Simulation summary

PBEsol gives Ta₃Mo₂WB₆ in C2, No. 5 a density of states within about 0.4 eV of the Fermi energy of 0.343 states/eV per atom.

HSE06 predicts that Fe₈Co₂AlSn in I4/mmm, No. 139 has a density of states within about 0.4 eV of the Fermi energy of 0.370 states/eV per atom, a near-EF spin polarization of -38.43 % and a maximum atom-resolved spin moment of 3.226 μ_B.

LDA predicts that Ruddlesden-Popper Ba₄Pb₃O₁₀ has a density of states within about 0.4 eV of the Fermi energy of 0.517 states/eV per atom.

vdW-DF3-opt2 gives Cr in Pm3̄n, No. 223 a density of states within about 0.4 eV of the Fermi energy of 0.829 states/eV per atom.

HSE06 predicts that Ta₁₀AgAu in C2/m, No. 12 has a density of states within about 0.4 eV of the Fermi energy of 0.737 states/eV per atom and a highest Γ-point phonon frequency of the simulation cell of 181.8 cm^-1.

PBEsol gives Sn₇Ge₆Pb₃ in Pm, No. 6 a density of states within about 0.4 eV of the Fermi energy of 0.136 states/eV per atom.

OFR2 predicts that WSi in Amm2, No. 38 has a density of states within about 0.4 eV of the Fermi energy of 0.347 states/eV per atom.

r2SCAN+rVV10 gives Hf₃Zr₂TiAu₃Cu₃ in Cmm2, No. 35 a density of states within about 0.4 eV of the Fermi energy of 0.508 states/eV per atom and a ΔH_mix relative to HfTiAuCu (P4mm) and HfZrAuCu (P4mm) of 9.129 meV atom⁻¹.